PaI3Br (C2/m, #12) / r2SCAN+rVV10 / calculated smallest direct band-gap energy E_g,dir: 0.87 eV / calculated band gap including spin-orbit coupling: 0.72 eV
InHfSbO6 (P-31c, #163) / HSE06 / calculated smallest direct band-gap energy E_g,dir: 3.97 eV / calculated band gap including spin-orbit coupling: 3.98 eV / calculated spin-orbit-corrected direct band-gap energy: 3.98 eV
Rb3Np2PuS6 (C2/m, #12) / HSE06 / calculated smallest direct band-gap energy E_g,dir: 1.66 eV
Ba2LaInSe5 (Cmc2_1, #36) / HSE06 / calculated smallest direct band-gap energy E_g,dir: 1.91 eV / calculated band gap including spin-orbit coupling: 1.82 eV
C6H6BrClKNO3S (P2_1/c, #14) / HSE06 / calculated smallest direct band-gap energy E_g,dir: 4.25 eV / calculated band gap including spin-orbit coupling: 4.19 eV
C24H14F12N4O8Rh2 (P-1, #2) / r2SCAN+rVV10 / calculated smallest direct band-gap energy E_g,dir: 0.64 eV
CsRbSn2As2 (P3m1, #156) / r2SCAN+rVV10 / calculated smallest direct band-gap energy E_g,dir: 0.58 eV / calculated band gap including spin-orbit coupling: 0.50 eV
RbMnBi (P4/nmm, #129) / HSE06 / calculated smallest direct band-gap energy E_g,dir: 1.09 eV